According to PBE, MgGeP$_{2}$ (I$\bar{4}$2d) has a computed band gap of 1.49 eV. Measurements on MgGeP2 (sphalerite, F-43m) find a band gap of 2.0 eV.
At the HSE06@PBE level, CdZn$_{4}$SSe$_{4}$ (Imm2) shows a computed band gap of 2.05 eV.
According to LDA (VWN), a (001)-oriented slab of Co$_{3}$Pd$_{2}$ (about 8 Å thick ({210} on the underlying cubic axes), with Ag for the outermost Pd) has a computed band gap of 0.00 eV.
At the PBE0@PBE level, MgCdSe2 (P3m1) shows a computed band gap of 2.79 eV.
According to HSE06@PBE, GaAlN2 (Pmn21) has a computed band gap of 4.04 eV.
According to HSE06@PBE, a 2D sheet of InSbSe$_{3}$ (R3m) (1 layer) has a computed band gap of 1.16 eV. When bulk InSbSe3 (α, orthorhombic) is measured, the band gap is 1.1 eV.
At the PBE level, a (1 0 0)-oriented CaNi$_{2}$P$_{2}$ surface (I4/mmm) (7.7 Å film) shows a computed band gap of 0.00 eV.
According to PBEsol, a (0 1 0)-oriented Cd$_{5}$HgSe$_{3}$Te$_{3}$ surface (Cm) (20.0 Å film) has a computed band gap of 0.55 eV.
At the WC level, a (0 0 1)-oriented AuIn$_{2}$Sn$_{2}$ surface (C2/m) (12.7 Å film) shows a computed band gap of 0.00 eV.
At the HSE06@PBE level, CdMgTe$_{2}$ (P3m1) shows a computed band gap of 1.94 eV.
At the PBEsol level, a (0 1 0)-oriented Ca$_{2}$Ge surface (Pnma) (9.6 Å film) shows a computed band gap of 0.00 eV.
At the PBE level, Ge$_{2}$SnSiO$_{8}$ (P1) shows a computed band gap of 2.97 eV.